DFT results

crystal	symmetry	method	result
AuCuGa2Zr2	P3m1, no. 156	DFT (r2SCAN)	⟨ε_2^inter⟩ (800–2500 nm) 24
NaScCr2O8·2H2O	C2/c, no. 15	hybrid DFT (HSE06)	theoretical E_g 4.2 eV
Au2InPd8	C2/m, no. 12	DFT (r2SCAN)	L* 83; a* (CIELAB colour) 1; yellowness (b*) 4; chroma (C*_ab) 4
Ir3Si7	Im-3m	DFT (r2SCAN)	Pugh's ratio B/G 1.63; speed of longitudinal sound waves 6.56 km/s; sound velocity v_T (shear mode) 3.81 km/s; mean sound velocity v_m 4.23 km/s; T_D 514 K; κ_L,min 1.3 W/(m·K)
AuRhTa2	P4/mmm, no. 123	DFT (r2SCAN)	small-sphere absorption in water over the 400–700 nm range 15 μm²/μm³; small-sphere absorption in water over the 700–1350 nm range 4.7 μm²/μm³
rock-salt CZr	Fm-3m, no. 225	DFT (r2SCAN)	real relative permittivity (n² − k²) at 633 nm 3.7; imaginary relative permittivity (2nk) at 633 nm 15
S4ThU3	Cmmm, no. 65	hybrid DFT (HSE06)	theoretical E_g 0.0 eV
As2CdNa2Sr	Pmc2_1, no. 26	r2SCAN+rVV10	splitting of the top two valence bands 0.05 eV